Crystal; Symmetry; System; Method; Remark; Result
CsPt(SO₄)₂; #2; -; r²SCAN; -; "r.m.s. amplitude of vibration of sulfur parallel to the a axis at 298 K 0.107 Å; u_rms(S) along b at 298 K 0.130 Å; u_rms of S along c at 298 K 0.108 Å; r.m.s. amplitude of vibration of oxygen parallel to the a axis at 298 K 0.132 Å; u_rms(O) along b at 298 K 0.150 Å; u_rms of O along c at 298 K 0.137 Å"
SrAg₂TiS₄; #23; -; r²SCAN; -; "r.m.s. amplitude of vibration of titanium parallel to the a axis at 298 K 0.114 Å; u_rms(Ti) along b at 298 K 0.114 Å; u_rms of Ti along c at 298 K 0.110 Å; r.m.s. amplitude of vibration of sulfur parallel to the a axis at 298 K 0.123 Å; u_rms(S) along b at 298 K 0.130 Å; u_rms of S along c at 298 K 0.143 Å"
β-dipotassium ditelluride; -; p-type carriers; r2SCAN + spin-orbit coupling; The undoped crystal's own electrons and holes change the coefficient by 10 μV/K or more up to 10¹⁹ per cm³ at 900 K, and the second set's often at heavier doping and lower temperature too. Those values hang on the gap, and on giving electrons and holes the same relaxation time. r2SCAN usually makes a gap too narrow. HSE06 gives these bands a gap of 1.19 eV; Seebeck coefficient α for a doping density of 1e+21/cm³ at 600 K 67 μV K⁻¹
CeOI; P4/nmm; -; r2SCAN+rVV10 shifted to the HSE06 gap; -; "photon energy hν at the 1 per micron onset of direct absorption 3.57 eV; calculated energy difference ΔE (absorption onset minus band gap) 0.30 eV; photon energy hν at the 10 per micron onset of direct absorption 6.21 eV; α_direct at λ = 589 nm 0.00 per μm; ideal solar cell efficiency η (thickness L = 0.5 μm, direct absorption) 1.1 %"